Crystal & Space group & System & Functional & Remark & Result \\
\hline
AgCuGa$_{2}$Se$_{4}$ & No. 38 & - & DFT-r2SCAN & - & ΔH$_{f}$ -0.51 eV per atom \\
Mg$_{5}$CuZn$_{4}$ & No. 123 & neutral missing Cu atom, 40-atom host supercell, chemical potentials taken from the elemental phases & DFT-r2SCAN & - & formation energy E$_{f}$ 0.41 eV \\
GaIn$_{2}$N$_{3}$ & No. 9 & - & MACE-MPA-0+D3(BJ) (machine-learned potential) & - & ΔH$_{f}$ -0.21 eV per atom \\
Sr$_{2}$Zn$_{3}$O$_{5}$ & - & (010) thin film, approximately 8 Å thick, indexed in the ordered unit cell, with Cd on the outermost Zn sites & vdW-DF3-opt1 & - & CBM depth below vacuum 3.41 eV \\
YPtPdIn & No. 186 & neutral missing Pd atom, 32-atom simulation cell & r2SCAN+SOC & - & density of electronic states g(E) within roughly 0.4 eV on either side of the Fermi level 0.531 states/eV per atom \\
ScCoBN & P4/nmm & neutral N vacancy, 32-atom cell & DFT-r2SCAN & - & density of electronic states g(E) within roughly 0.4 eV on either side of the Fermi level 0.385 states/eV per atom \\
CaZnSi & No. 194 & - & DFT (LDA) & - & atomic volume 19.6 A^3/atom \\
WMo$_{3}$Ru$_{4}$ & No. 187 & - & DFT-r2SCAN & - & density of electronic states g(E) within roughly 0.2 eV on either side of the Fermi level 0.837 states/eV per atom \\
MgLa$_{14}$Bi & No. 123 & neutral missing La atom (site 3 of 5), 32-atom simulation cell & r2SCAN+D3(BJ)+SOC & - & density of electronic states g(E) within roughly 0.4 eV on either side of the Fermi level 1.414 states/eV per atom \\
Be$_{6}$Mn$_{8}$Si$_{6}$O$_{24}$SeS & No. 195 & - & LAK & not the ground state; doubtful: it includes the strain energy of another functional's geometry & energy of mixing ΔE$_{mix}$ (reference states: Be$_{3}$Mn$_{4}$Si$_{3}$O$_{12}$S and Be$_{3}$Mn$_{4}$Si$_{3}$O$_{12}$Se, both in space group P$\bar{4}$3n) 0.791 meV per atom \\
L12 NbIr$_{3}$ & - & Sc substitutional on Nb, 1 out of 8 & DFT-r2SCAN & - & substitution energy -0.52 eV \\
Au$_{8}$Al & No. 12 & neutral missing Au atom (site 1 of 3), 27-atom simulation cell & DFT-HSE06 & - & density of electronic states g(E) within roughly 0.4 eV on either side of the Fermi level 0.261 states/eV per atom \\
LiTlZnSe2 & C2/m & (010) surface, 8.3 Å film & DFT-HSE06 & - & mean nearest-neighbour (NN) spacing 2.538 Å; distance between the top and bottom atomic planes of the slab 6.781 Å; minimum atomic pair distance r$_{min}$ 2.359 Å \\
TaIrGe & No. 62 & - & DFT-PBEsol & - & ΔH$_{f}$ -0.50 eV per atom \\
Ca$_{2}$IrPt$_{3}$Si$_{4}$ & No. 115 & neutral N in an interstitial position, 30-atom host supercell, chemical potentials taken from the elemental phases & SevenNet-l3i5 (machine-learned potential) & - & formation energy E$_{f}$ 0.89 eV \\
Mn$_{2}$Fe$_{5}$Co & No. 107 & - & DFT-r2SCAN & doubtful & shear modulus (VRH average) 47.80 GPa; Young's modulus (Voigt–Reuss–Hill average) 129.6 GPa; single-crystal elastic constant C11 208.0 GPa; single-crystal elastic constant C12 106.7 GPa; single-crystal elastic constant C13 137.6 GPa; single-crystal elastic constant C33 171.1 GPa \\